{"compound": "ZrVO4", "space_group": "P2/c", "method": "r2SCAN+U shifted to the HSE06 gap", "onset of direct absorption at 1 per μm [eV]": 3.05, "computed onset above band gap [eV]": 0.12, "onset of direct absorption at 10 per μm [eV]": 4.74, "direct absorption at 589 nm [per μm]": 0.00, "efficiency of an ideal solar cell 0.5 μm thick by direct absorption [%]": 3.1}
{"compound": "ZnAlF5", "space_group": "Immm", "method": "r2SCAN shifted to the HSE06 gap", "onset of direct absorption at 1 per μm [eV]": 8.54, "computed onset above band gap [eV]": 0.57, "onset of direct absorption at 10 per μm [eV]": 9.05, "direct absorption at 589 nm [per μm]": 0.00, "efficiency of an ideal solar cell 0.5 μm thick by direct absorption [%]": 0.0}
{"compound": "MgBe2Br6", "space_group": "C2/c", "method": "r2SCAN+rVV10 shifted to the HSE06 gap", "onset of direct absorption at 1 per μm [eV]": 5.86, "computed onset above band gap [eV]": 0.13, "onset of direct absorption at 10 per μm [eV]": 6.53, "direct absorption at 589 nm [per μm]": 0.00, "efficiency of an ideal solar cell 0.5 μm thick by direct absorption [%]": 0.0}
{"compound": "LiNbAs2O7", "space_group": "P1", "method": "r2SCAN shifted to the HSE06 gap", "onset of direct absorption at 1 per μm [eV]": 4.33, "computed onset above band gap [eV]": 0.03, "onset of direct absorption at 10 per μm [eV]": 4.37, "direct absorption at 589 nm [per μm]": 0.00, "efficiency of an ideal solar cell 0.5 μm thick by direct absorption [%]": 0.0}
{"compound": "C11H9F2NO2", "space_group": "P-1", "method": "r2SCAN+rVV10 shifted to the HSE06 gap", "onset of direct absorption at 1 per μm [eV]": 3.65, "computed onset above band gap [eV]": 0.19, "onset of direct absorption at 10 per μm [eV]": 3.70, "direct absorption at 589 nm [per μm]": 0.00, "efficiency of an ideal solar cell 0.5 μm thick by direct absorption [%]": 0.8}
{"compound": "Li2Te2O5", "space_group": "Pccn", "method": "r2SCAN shifted to the HSE06 gap", "onset of direct absorption at 1 per μm [eV]": 4.39, "computed onset above band gap [eV]": 0.19, "onset of direct absorption at 10 per μm [eV]": 4.77, "direct absorption at 589 nm [per μm]": 0.00, "efficiency of an ideal solar cell 0.5 μm thick by direct absorption [%]": 0.0}
{"compound": "La2SiO5", "space_group": "P21/c", "method": "r2SCAN shifted to the HSE06 gap", "onset of direct absorption at 1 per μm [eV]": 6.43, "computed onset above band gap [eV]": 0.20, "onset of direct absorption at 10 per μm [eV]": 6.67, "direct absorption at 589 nm [per μm]": 0.00, "efficiency of an ideal solar cell 0.5 μm thick by direct absorption [%]": 0.0}
{"compound": "Rb3Mn2GeBr9", "space_group": "P-3m1", "method": "r2SCAN+U+rVV10 shifted to the HSE06 gap", "onset of direct absorption at 1 per μm [eV]": 3.55, "computed onset above band gap [eV]": 0.52, "onset of direct absorption at 10 per μm [eV]": 3.64, "direct absorption at 589 nm [per μm]": 0.00, "efficiency of an ideal solar cell 0.5 μm thick by direct absorption [%]": 0.9}
{"compound": "BiScV2O8", "space_group": "P-3m1", "method": "r2SCAN shifted to the HSE06 gap + spin-orbit coupling", "onset of direct absorption at 1 per μm [eV]": 3.74, "computed onset above band gap [eV]": 0.25, "onset of direct absorption at 10 per μm [eV]": 3.89, "direct absorption at 589 nm [per μm]": 0.00, "efficiency of an ideal solar cell 0.5 μm thick by direct absorption [%]": 0.4}
{"compound": "CsMnTiOF5", "space_group": "Imma", "method": "r2SCAN+U shifted to the HSE06 gap", "onset of direct absorption at 1 per μm [eV]": 3.42, "computed onset above band gap [eV]": 0.02, "onset of direct absorption at 10 per μm [eV]": 5.00, "direct absorption at 589 nm [per μm]": 0.00, "efficiency of an ideal solar cell 0.5 μm thick by direct absorption [%]": 1.2}
{"compound": "Cs3KCo2Cl8", "space_group": "P-3m1", "method": "r2SCAN+U+rVV10 shifted to the HSE06 gap", "onset of direct absorption at 1 per μm [eV]": 4.69, "computed onset above band gap [eV]": 0.05, "onset of direct absorption at 10 per μm [eV]": 5.00, "direct absorption at 589 nm [per μm]": 0.00, "efficiency of an ideal solar cell 0.5 μm thick by direct absorption [%]": 0.0}
{"compound": "BaGa2TiO6", "space_group": "C2/c", "method": "r2SCAN shifted to the HSE06 gap", "onset of direct absorption at 1 per μm [eV]": 5.02, "computed onset above band gap [eV]": 0.24, "onset of direct absorption at 10 per μm [eV]": 5.82, "direct absorption at 589 nm [per μm]": 0.00, "efficiency of an ideal solar cell 0.5 μm thick by direct absorption [%]": 0.0}